Simulation summary

zirconium tin telluride (ZrSnTe$_4$) in Cmc2$_1$, No. 36
functional: HSEsol
total magnetic moment per atom: 0.00 μ_B/atom

murdochite-type Ni$_6$MnO$_8$
functional: r²SCAN+U
remark: the magnetic order is undecided
total magnetic moment per atom: 0.20 μ_B/atom

Hf2FeSi2 in C2/m
functional: DFT-r2SCAN
total magnetic moment per atom: 0.00 μ_B/atom

neodymium telluride (Nd$_3$Te$_4$) in I4/mmm, No. 139
functional: DFT-r2SCAN
remark: 4f moments left out
total magnetic moment per atom: 0.00 μ_B/atom

ScVO2(TeO3)2 in P21/c
functional: DFT-HSE06
total magnetic moment per atom: 0.00 μ_B/atom

AgZn$_2$BO$_4$ in I$\bar{4}$2m, No. 121
functional: DFT-HSE06
total magnetic moment per atom: 0.00 μ_B/atom

calcium vanadium nitride (Ca$_3$VN$_3$) in Cmcm, No. 63
functional: DFT-r2SCAN
total magnetic moment per atom: 0.00 μ_B/atom

Ba4CaMg3 in Pmmm
functional: DFT-r2SCAN
total magnetic moment per atom: 0.00 μ_B/atom

Ag2HgS2SnTe2 in C2
functional: r²SCAN+rVV10
total magnetic moment per atom: 0.00 μ_B/atom

Pd7Cu in Fm-3m
functional: OFR2
total magnetic moment per atom: 0.00 μ_B/atom

BeSiBiP in Cc, No. 9
functional: DFT-r2SCAN
total magnetic moment per atom: 0.00 μ_B/atom

intermetallic CaHg$_2$Cd in Fm$\bar{3}$m, No. 225
functional: r²SCAN+rVV10
total magnetic moment per atom: 0.00 μ_B/atom

gadolinium palladium silicide (GdPdSi$_3$) in I4mm, No. 107
functional: r²SCAN+rVV10
remark: the magnetic order is undecided
total magnetic moment per atom: 1.41 μ_B/atom

sodium zinc fluoride (Na$_2$Zn$_3$F$_8$) in C2/m, No. 12
functional: DFT-r2SCAN
total magnetic moment per atom: 0.00 μ_B/atom

barium tungsten oxide (BaW$_2$O$_6$) in Cmcm, No. 63
functional: r²SCANh
total magnetic moment per atom: 0.11 μ_B/atom

intermetallic Ir$_2$Cu in P$\bar{3}$m1, No. 164
functional: DFT-r2SCAN
total magnetic moment per atom: 0.00 μ_B/atom

tantalum oxide (Ta$_3$O$_2$) in Aem2, No. 39
functional: DFT-HSE06
total magnetic moment per atom: 0.00 μ_B/atom

Pd5GaP in P4/mmm
functional: DFT-r2SCAN
total magnetic moment per atom: 0.00 μ_B/atom

cesium copper oxide (CsCuO) in Cmcm, No. 63
functional: DFT-r2SCAN
total magnetic moment per atom: 0.00 μ_B/atom

ZnSb$_2$O$_4$ in P4$_2$/mbc, No. 135
functional: DFT-HSE06
total magnetic moment per atom: 0.00 μ_B/atom

MgGeAs$_2$ in I$\bar{4}$2d, No. 122
functional: DFT-r2SCAN
total magnetic moment per atom: 0.00 μ_B/atom

orthorhombic MgGeN$_2$ in Pna2$_1$, No. 33
functional: DFT-r2SCAN
total magnetic moment per atom: 0.00 μ_B/atom

copper mercury indium selenide (CuHg$_2$InSe$_4$) in I$\bar{4}$2m, No. 121
functional: DFT-HSE06
total magnetic moment per atom: 0.00 μ_B/atom

zinc-blende ZnS in F-43m
functional: r²SCAN+rVV10
total magnetic moment per atom: 0.00 μ_B/atom

MgAg5 in Cmmm
functional: revTPSS
total magnetic moment per atom: 0.00 μ_B/atom

Sc3Te2S2 in R-3m
functional: DFT-r2SCAN
total magnetic moment per atom: 0.00 μ_B/atom

laurionite-type Ba(OH)I
functional: DFT-r2SCAN
total magnetic moment per atom: 0.00 μ_B/atom

Y3Ag in Pnma
functional: DFT-r2SCAN
total magnetic moment per atom: 0.00 μ_B/atom

CeTe$_2$I$_2$ in C2/m, No. 12
functional: r²SCAN+rVV10
remark: the magnetic order is undecided
total magnetic moment per atom: 0.00 μ_B/atom

bismuth telluride (Bi$_2$Te) in P$\bar{3}$m1, No. 164
functional: optB86b-vdW
total magnetic moment per atom: 0.00 μ_B/atom

barium indium iodide (BaIn$_2$I$_6$) in R3, No. 146
functional: r²SCAN+rVV10
total magnetic moment per atom: 0.00 μ_B/atom

MgBeSi2Sb4 in I-4
functional: DFT-HSE06
total magnetic moment per atom: 0.00 μ_B/atom